Simulation summary

Q: What does r²SCAN give for an O atom (bonded to 1 In, 1 Ga and 2 Zn; 2.82 Å from the defect) at an O vacancy with one H 3.6 Å away (charge -1; as H on metal; the missing O was bonded to 2 In, 1 Ga and 1 Zn; the metals nearest to the vacant site are Zn at 1.8 Å, In at 1.8 Å, Zn at 2.5 Å, In at 2.7 Å and In at 3.5 Å) in amorphous InGaZnO_x (In/Ga/Zn molar ratio 4/1/1) (remark: not checked against measurements; a learned potential made the glass; it may ionize in a larger cell; metals trap two of the electrons, and in HSE06 such forms are almost never as stable as charge +1; without the cell's charged background, about 0.2 eV higher per unit of positive charge; with the core hole its sign may differ)?
A: The initial-state O 1s core-level binding energy shift relative to the O average in the defect-free film is -0.16 eV and the initial-state contribution to the O 1s binding energy shift, referenced to the same atom with no defect present is -0.04 eV.

Q: What does PBEsol ΔSCF on r2SCAN+rVV10 geometries give for an N atom (in C2H8NSi; bonded to 2 C and Si) of reacted SiH3(NMe2) (split into C2H8FNSi (with F from the slab, with no bond to the surface) and H (on Si)) on Si(100)-(2×1), with one F on each dimer atom (coverage 0.85 per nm²) (remark: its lab check passed, but had no case like this; other products may be lower)?
A: The N 1s binding energy (referenced to the vacuum level of the adsorbate-free surface, calibrated to one measured line) is 404.49 eV.

Q: What does r²SCAN give for Mg diffusion along the Σ3 (112)[1-10] symmetric tilt grain boundary in fcc Rh (remark: this method missed its lab check)?
A: The relative stability of substitutional Mg (energy above the lowest-energy Mg state there) is 0.00 eV, the ΔE(Mg_Rh–V_Rh) vs. the lowest-energy Mg configuration there is 1.13 eV and the relative energy of the Mg interstitial or interstitialcy, referenced to the most stable Mg state there is 2.55 eV.

Q: What does HSE06 on r2SCAN geometries give for an O atom (bonded to 2 Ga and 1 Zn; 3.46 Å from the defect) at interstitial H (charge -1; as H on metal; nearest metals Ga at 1.5 Å, Zn at 2.1 Å, Ga at 2.7 Å, Zn at 2.9 Å and Ga at 3.1 Å) in amorphous Ga-Zn oxide (Ga:Zn = 1:1) (remark: such values missed their lab check; a learned potential made the glass; usually not the lowest form at this charge; includes a lasting rearrangement of the glass)?
A: The ¹⁷O QCC (C_Q) is 6.18 MHz.

Task: estimate the HSE06 ΔSCF on r2SCAN+rVV10 geometries result for a surface O atom (bonded to 3 Zr, and to Al of the adsorbate; 0.8 Å below the adsorbate-free surface's top heavy atom) beside intact adsorbed AlCl3 on OH-terminated m-ZrO2(-111) (4.5 bridging OH nm⁻²) (surface coverage 0.75 nm⁻²) (remark: its lab check passed, but had no case like this; a bond of the surface opens).
Answer: O 1s binding energy (referenced to the vacuum level of the adsorbate-free surface, calibrated to one measured line) 534.85 eV and O 1s BE shift from the substrate signal 0.22 eV

Q: What does ωB97X-D3(BJ) give for the transition state of the gas-phase ligand exchange Ir(Me-amd)(CO)2 + Si2H6 → IrH(CO)2 + CH3NC(CH3)N(CH3)SiH2SiH3 (singlet path, step 2 of 2; Me-amd: N,N'-dimethylacetamidinate)?
A: The Ir–N distance (bond broken in the reaction) is 2.09 Å, the Ir–N Mayer BO (bond cleaved in the reaction) is 0.52, the Si–H distance (bond broken in the reaction) is 2.05 Å, the Si–H Mayer BO (bond cleaved in the reaction) is 0.22, the iridium–hydrogen distance for the bond that the reaction forms is 1.65 Å and the Mayer bond order of the Ir–H bond formed in the reaction is 0.65.

Task: estimate the r2SCAN+rVV10 result for the band of the twist of SiH2 bonded to C and Ge (mixed with the rock of CH3 bonded to Si; one mode per cell) at the reacting site after the step SiH3CH3(g) → SiH2CH3* + H* (at the two atoms of one dimer (bare Ge and bare Ge)) on clean Ge(001)-2×1 (2.6 nm² cell) (remark: the product may have lower forms).
Answer: harmonic frequency ω 599 cm^-1 and harmonic frequency of the deuterated isotopologue (D replacing H) 429 cm^-1

Q: What does HISS give for the Ga_Si defect near the interface of SiO2 with the polar faces of GaN (1.3 Å into the amorphous SiO2 from interface 2, the N face, (000-1), of GaN against SiO2, at a site bonded to 1 N + 3 O, Fermi level at the VBM of GaN, against α-Ga and Si) (remark: one site in one model; a hybrid's energy for a metal is a doubtful reference; not checked against measurements)?
A: The ΔH_f (q = +1) is 2.50 eV, the ΔH_f (q = 0) is 4.49 eV and the ΔH_f (q = -1) is 5.36 eV.

Q: What does r2SCAN on HSE06 geometries give for the gallium-magnesium pair (GaSi–MgSi) in quartz (silicon(IV) oxide) (P3221, trigonal) (charge 0, spin 1/2, about C1 symmetry, nucleus: Si with 4 O at 1.56 to 1.66 Å, 4.26 Å from the atom with the most spin)?
A: The net unpaired spin inside the atomic Voronoi polyhedron is 0.000 electrons.

Q: What does r²SCAN give for V_O defect in the interface region of Al2O3 on Ge(001) (interface 2: lower (001) Ge face in contact with Al2O3, site 0.6 Å inside a-Al2O3, coordinated by 1 Al + 2 Ge) (remark: one site in one model; one charge is only metastable; the same calculation in HSE06 missed its lab check)?
A: The (0/-1) charge transition level above the Ge VBM is 1.21 eV.

Q: What does rev-vdW-DF2 give for atomic Cu adsorbed on Al-terminated θ-CuAl2(001) precovered with 6.2 C2H5 per nm² (1.46 nm² cell) (remark: the surface itself rearranges; the layer rearranges into a lower form than its reference; an adsorbed atom has sunk below the surface)?
A: The net charge of the adsorbed species by Bader analysis is -1.65 e, the adsorption-induced work function change is -0.07 eV and the highest-frequency harmonic mode of the adsorbate is 212 cm^-1.

Task: estimate the result of a collision-limit estimate on ωB97M-V//PBE0-D3(BJ) for the gas-phase reaction LaCp3 → LaCp2 + Cp (remark: not checked against measurements).
Answer: log10 of the upper limit to the high-pressure-limit rate constant (s⁻¹) at 200 °C -26.1, log10 of the upper limit to the high-pressure-limit rate constant (s⁻¹) at 300 °C -17.8 and log10 of the upper limit to the high-pressure-limit rate constant (s⁻¹) at 400 °C -12.0

Q: What does rev-vdW-DF2//r2SCAN+rVV10 give for the etch step (*Ge)2(*GeH)Si(OH) + HCl(g) → (*Ge)(*GeH)SiCl(OH) + *GeH (HCl breaking the Si-Ge back bond) on (OH + H)/Si0.5Ge0.5(100) (one Si–OH and one Ge–H per dimer, alternate sides of the row) (fourfold-coordinated Si, initially 1.66 Å from O and 2.38/2.39/2.46 Å from its Ge neighbors, 2.39 Å bond dissociates, 1.22 nm² simulation cell) (remark: not checked against measurements; one random arrangement of the alloy)?
A: The adsorption energy of the pre-reaction complex (negative if exothermic) is -0.49 eV and the E(product) − E(separated reactants) is -0.43 eV.

Q: What does DD-RSH-CAM give for a vanadium atom occupying a silicon lattice site in HfSiO4 (hafnium(IV) silicate) (I41/amd, tetragonal) (remark: a charge may not be stable; the carriers may be the host's own; this method missed its lab check)?
A: The lowest charge state that is stable is -3 e.

Task: estimate the LAK with a full core hole on r2SCAN geometries result for the mean spectrum of 8 random O atoms in amorphous InGaZnO_x (In/Ga/Zn molar ratio 2/3/1) (quenched sample no. 3, free of defects, convolved with a 1 eV broadening function, energies calibrated on the observed peak of ZnO) (remark: not checked against measurements; a learned potential made the glass).
Answer: oxygen K-edge photoabsorption cross section at peak 1 of 2 0.81 Mb and maximum cross-section σ_max of O K-edge absorption peak 2 of 2 0.84 Mb

Task: estimate the optB86b-vdW on r2SCAN geometries result for an indium atom occupying a nitrogen lattice site (InN) in Ti2CN (I41/amd, tetragonal) (chemically ordered alloy) (remark: not checked against measurements).
Answer: dissolution energy of In with bulk In and N2 as reference states 9.72 eV